Ta₂SnS₆, freestanding sheet / LDA / density of states within about 0.2 eV of the Fermi energy: 0.200 states/eV per atom